First-principles data

Pd6Mn2B (P4/mmm, tetragonal) by r²SCAN+SOC -> magnetocrystalline anisotropy K 0.0031 MJ/m³, E_MCA 0.0013 meV per magnetic atom
CuRuO(AsO4) (P-1) by DFT (r2SCAN) -> electron m* at 9° relative to [01−1] 1.1 m₀, electron m* at 8° relative to [011] 1.9 m₀, electron eff. mass (5° off the (100) normal) 14 m₀
Pu2NpCs3Se6 (C2/m, monoclinic) by r²SCAN+rVV10 -> magnetic moment at the Np site 3.72 μ_B, magnetic moment at the Pu site 4.87 μ_B
Sr4PS2 (Cmcm, orthorhombic) by hybrid DFT (HSE06) -> calculated direct gap Eg^dir 0.65 eV
MnCrNbTa (P4mm, tetragonal) by r²SCAN+SOC -> chromium orbital moment m_orb for S ∥ a -0.010 μ_B, manganese orbital moment m_orb for S ∥ a 0.012 μ_B
R3m GeTe(11-20) on Fd-3m C(110) by r²SCAN+rVV10 -> ideal work of separation (W_sep) 2.18 J m-2, dipole-induced potential shift at the interface -0.41 eV
IrCo4Fe (P4/mmm, tetragonal) by DFT (r2SCAN) -> Fe-site Vzz -0.13 ×10²¹ V/m², Ir-site Vzz 4.65 ×10²¹ V/m², electric field gradient asymmetry η at the iridium nucleus 0.00, Ir quadrupolar coupling magnitude 91.7 MHz, highest Ir NQR frequency 45.8 MHz
SnAlAu (C2/m, monoclinic) by DFT (r2SCAN) -> Au-site Vzz -10.2 ×10²¹ V/m², electric field gradient asymmetry η at the gold nucleus 0.50, Au quadrupolar coupling magnitude 135 MHz, highest Au NQR frequency 70.3 MHz